Simulation summary

Calculations on a neutral O interstitial in Cd4Zn2S3Te3 (P3m1) (36-atom cell) with HSE06 yield a computed largest spacing between adjacent energy levels near the Fermi level of 1.393 eV and a computed energy gap between occupied and unoccupied states of 1.393 eV.
Calculations on Li substituting for Ga in LaScGa2 (P4/mmm) (12.5% Li) with HSE06 yield a DOS within ~0.4 eV of EF of 0.444 states/eV per atom.
With HSE06, we obtain for a sheet of ZrF4 an ionization potential (IP) of 11.49 eV.
Calculations on Zn substituting for Nb in NbIr3 (Pm-3m) (1 in 8) with r2SCAN (remark: doubtful) yield a ΔE_sub of 2.26 eV.